DFT results

Compound; Symmetry; Functional; Largest atomic spin magnetic moment [μ_B]
Cs2Fe2As2O9; P-1; r2SCAN meta-GGA; 3.960